DFT results

| formula | space group | system | method | remark | result |
|---|---|---|---|---|---|
| ZrTi$_{3}$O$_{8}$ | #21 | +2% [001] uniaxial strain | rigid-ion Morse (force field) | - | strain energy E$_{s}$ 3.305 meV/atom; uniaxial stress σ (positive in tension) 4.345 GPa |
| chalcopyrite AgInS$_{2}$ | - | ε$_{biax}$ = +1% in the (110) plane | PET-OMat-S (machine-learned potential) | - | strain energy E$_{s}$ 1.287 meV/atom; average in-plane normal stress (+ tensile, − compressive) 0.802 GPa |
| TaNbAs2 | Imm2 | +1% biaxial strain in the (001) plane | DFT-PBEsol | - | strain energy E$_{s}$ 3.062 meV/atom; average in-plane normal stress (+ tensile, − compressive) 2.931 GPa |
| BaHgO$_{2}$ | #166 | +1.6% [1$\bar{1}$00] uniaxial strain | DFT (LDA) | - | strain energy E$_{s}$ 0.649 meV/atom; uniaxial stress σ (positive in tension) 0.610 GPa |
| ScAlO$_{3}$ | #155 | -1% [0001] uniaxial strain | DFT-PBEsol | - | strain energy E$_{s}$ 0.888 meV/atom; uniaxial stress σ (positive in tension) -2.557 GPa |
| Cu$_{2}$InGaO$_{4}$ | #58 | ε$_{biax}$ = +1% in the (100) plane | DFT-PBE | - | strain energy E$_{s}$ 2.072 meV/atom; average in-plane normal stress (+ tensile, − compressive) 2.757 GPa |
| Cs$_{2}$ZrF$_{4}$Br$_{2}$ | #123 | +1% [001] uniaxial strain | PET-MAD-S 1.6 (machine-learned potential) | - | strain energy E$_{s}$ 0.140 meV/atom; uniaxial stress σ (positive in tension) 0.187 GPa |
| Cd$_{2}$SSe | #156 | ε$_{biax}$ = -3% in the (0001) plane | DFT-PBEsol | - | strain energy E$_{s}$ 14.12 meV/atom; average in-plane normal stress (+ tensile, − compressive) -2.799 GPa |
| gamma-TeO$_{2}$ | - | ε$_{biax}$ = +1.5% in the (001) plane | MACE-MPA-0 (machine-learned potential) | - | strain energy E$_{s}$ 1.128 meV/atom; average in-plane normal stress (+ tensile, − compressive) 0.690 GPa |
| Ga2Al3P3As2 | Cm | -1.5% biaxial strain in the (100) plane | GFN1-xTB (tight binding) | - | strain energy E$_{s}$ 4.096 meV/atom; average in-plane normal stress (+ tensile, − compressive) -2.027 GPa |
| Ga$_{2}$NP | #156 | ε$_{biax}$ = +1.5% in the (0001) plane | r2SCAN+rVV10 | doubtful: it includes the strain energy of another functional's geometry | strain energy E$_{s}$ 14.72 meV/atom |
| GeTe | - | atomically thin sheet, isotropic in-plane strain of +1% | PET-MAD-S 1.6 (machine-learned potential) | - | strain energy E$_{s}$ 1.256 meV/atom; average in-plane stress σ$_{2D}$ (+ tensile, − compressive) 0.406 N/m |